{"formula": "NZP-type BaZr4(PO4)6", "xc": "r²SCAN", "electron mass m* in the basal (ab) plane [mₑ]": 14, "conduction-band effective mass along c [mₑ]": 6.0}
{"formula": "rhombohedral Na4Tb3BiS8", "sg": "R-3m", "xc": "r²SCAN", "electron mass m* in the basal (ab) plane [mₑ]": 0.64, "conduction-band effective mass along c [mₑ]": 0.87}
{"formula": "triclinic C24H28N4O4", "sg": "P-1", "xc": "r2SCAN+rVV10", "conduction-band effective mass at 2° from the c axis [mₑ]": 7.0}
{"formula": "triclinic C12H12AgK5N2O22S4", "sg": "P-1", "xc": "r2SCAN+rVV10", "electron effective mass at 3° from the a axis [mₑ]": 10, "conduction-band effective mass at 4° from the normal to the (001) plane [mₑ]": 14}
{"formula": "orthorhombic SrY2H8", "sg": "Immm", "xc": "r²SCAN", "electron mass parallel to the a-axis [mₑ]": 0.59, "conduction-band effective mass along c [mₑ]": 1.6, "me*[010] [mₑ]": 2.0}
{"formula": "rhombohedral C6H18B3Cl6N3Si3", "sg": "R3c", "xc": "r2SCAN+rVV10", "electron mass m* in the basal (ab) plane [mₑ]": 1.9, "conduction-band effective mass along c [mₑ]": 1.6}
{"formula": "B-tantalum pentoxide", "sg": "C2/c", "xc": "r²SCAN", "conduction-band effective mass at 4° from the c axis [mₑ]": 2.3, "me*[010] [mₑ]": 2.9, "electron mass in a direction 4° away from the perpendicular to the b–c plane [mₑ]": 3.1}
{"formula": "trigonal NiRhIO6", "sg": "P-31c", "xc": "r²SCAN", "electron mass m* in the basal (ab) plane [mₑ]": 1.9, "conduction-band effective mass along c [mₑ]": 1.8}